Calculated properties

Compound & Symmetry & System & Functional & Remark & Defect formation energy [eV] \\
\hline
Ti$_5$Nb$_3$C$_2$N$_6$ & Pm & V$_\text{Nb}^{0}$ (next to 1 C and 5 N), 32-atom cell, from the pure elements & SevenNet-l3i5 (machine-learned potential) & - & 2.43 \\
YSc$_4$ & C2/m & Sc$_\text{Y}^{0}$, 30-atom cell, Y-rich & r2SCAN+D3(BJ) & - & -0.15 \\
Rh$_2$Ga$_2$Ge & P$\bar{3}$m1 & H$_\text{i}^{0}$, 30-atom cell, from the pure elements & r2SCAN meta-GGA & - & 0.41 \\
La$_2$PtGa & P2$_1$/m & V$_\text{Ga}^{0}$, 32-atom cell, from the pure elements & HSE06 hybrid DFT & doubtful: it includes the strain energy of another functional's geometry & 1.21 \\
LaCuAlSi$_2$ & I$\bar{4}$m2 & V$_\text{Al}^{0}$, 25-atom cell, from the pure elements & HSE06 hybrid DFT & doubtful: it includes the strain energy of another functional's geometry & 0.76 \\
Mg$_6$RhAg & I4/mmm & V$_\text{Ag}^{0}$, 72-atom cell, from the pure elements & HSE06 hybrid DFT & doubtful: it includes the strain energy of another functional's geometry & 0.30 \\
Sc$_6$ZnBi$_2$ & P$\bar{6}$2m & Zn$_\text{Bi}^{0}$, 27-atom cell, from the pure elements & DFT (PBEsol) & - & 1.67 \\
NiTeO$_2$ & R$\bar{3}$m & Te$_\text{Ni}^{0}$, 32-atom cell, from the pure elements & DFT (PBEsol) & doubtful & 0.34 \\
BaPdP & P$\bar{6}$m2 & V$_\text{P}^{0}$, 24-atom cell, from the pure elements & HSE06 hybrid DFT & doubtful: it includes the strain energy of another functional's geometry & 1.70 \\
MgSnZn2O4 & Cm & neutral Zn-on-Sn antisite, 32-atom cell, from the pure elements & DFT-LDA & doubtful: it includes the strain energy of another functional's geometry & -1.27 \\
Sc$_2$NiIn & P4/mmm & Sc$_\text{i}^{0}$, 32-atom cell, from the pure elements & SOGGA11 & doubtful: it includes the strain energy of another functional's geometry & 4.85 \\
CdHgGeSe$_4$ & I$\bar{4}$ & V$_\text{Hg}^{0}$, 35-atom cell, from the pure elements & DFT (PBEsol) & - & 2.31 \\